First-principles data

We ran PET-OMat-S+D3(BJ) (machine-learned potential) on S3Se5W4 (P3m1) (-1% biaxial strain in the (0001) plane) and found that its V/N is 18.8 Å³ per atom.
When Bi2CoAlO6 (bismuth cobalt aluminum oxide) (P4/mmm) is calculated with DFT-PBE, the crystallographic density Dx is 9.087 g/cm³, the mean nearest-neighbor separation is 2.050 Å, the lattice parameter a is 3.799 Å, the lattice parameter c is 7.594 Å and the ⟨d⟩ from the Co site to its 6 NNs is 1.895 Å.
When B4NPSb2 (R3m) is calculated with DFT-PBEsol, the formation enthalpy is 0.43 eV/atom.
We ran DFT (LDA) on TaSnSe4 (tantalum tin selenide) (P2/m) (on the lattice of TaSnS4) and found that its N(E) within ~0.2 eV of EF is 0.363 states/eV per atom.
When O8Si2SnTi (Pm) is calculated with DFT-PBEsol, the crystallographic density Dx is 5.098 g/cm³, the mean nearest-neighbor separation is 1.845 Å, the lattice parameter a is 4.401 Å, the b lattice parameter is 2.882 Å, the lattice parameter c is 9.008 Å and the β angle of the conventional unit cell is 90.03 deg.
We ran DFT (LDA) on As2Ge2Te5 (P3m1) (P3m1 order with 29% unlike pairs) (remark: doubtful: it includes the strain energy of another functional's geometry) and found that its total energy with respect to the P-3m1 configuration with 29% unlike-atom pairs is 1.619 meV/atom.
When intermetallic TiWCo4 (F-43m) is calculated with revTPSS (remark: doubtful: it includes the strain energy of another functional's geometry), the formation enthalpy is -0.09 eV/atom.
When CdSnMgO3 (cadmium tin magnesium oxide) (Pmm2) is calculated with revTPSS, the reciprocal of the direction-averaged inverse hole effective mass is 1.341 m₀.
We ran PBEsol+D3 on CdZnSe2 (cadmium zinc selenide) (P3m1) and found that its elastic constant C13 is 48.44 GPa, its elastic constant C33 is 109.3 GPa, its elastic constant C44 is 14.03 GPa, its νH is 0.379, its longitudinal sound speed in the polycrystalline material is 3.909 km/s and its aggregate shear-wave velocity VS is 1.726 km/s.
We ran optB88-vdW on Na2CuCl3 (sodium copper chloride) (P-3m1) and found that its min. optical phonon freq. at Γ (imag. as negative) is 21.84 cm⁻¹.
We ran DFT-PBEsol on intermetallic MnCoNi6 (P4/mmm) (-1.6% biaxial strain in the (001) plane) and found that its lattice parameter a is 3.429 Å, its lattice parameter c is 7.131 Å, its crystallographic density Dx is 9.231 g/cm³, its mean nearest-neighbor separation is 2.425 Å, its smallest first-neighbour distance of nickel is 2.425 Å and its longest Ni bond length in the first coordination shell is 2.500 Å.
We ran DFT-PBEsol on AuAlSn2O6 (gold aluminum tin oxide) (Pmm2) (at 5 GPa) (remark: doubtful) and found that its N(E) within ~0.2 eV of EF is 0.189 states/eV per atom.